Compound & Space group & System & Functional & Result \\
\hline
Ruddlesden-Popper strontium orthostannate & I4/mmm & biaxial ε∥ = -2.4%, (100) plane & SevenNet-0 (machine-learned potential) & elastic strain energy 14.54 meV/atom; half-trace of the in-plane stress tensor (compression negative) -6.541 GPa \\
CoFe2Mn & R-3m & uniaxial strain ε = +1% along [11-20] & MACE-MPA-0 (machine-learned potential) & elastic strain energy 0.153 meV/atom; uniaxial stress σ (positive in tension) 0.468 GPa \\
ZnMg7O8 & P2/m & biaxial ε∥ = +3%, (010) plane & rigid-ion Morse (force field) & elastic strain energy 17.30 meV/atom; half-trace of the in-plane stress tensor (compression negative) 9.365 GPa \\
GaBO2S & Ima2 & applied [010]–[001] shear of +3.6% & PBE & elastic strain energy 1.164 meV/atom; shear stress τ 0.736 GPa \\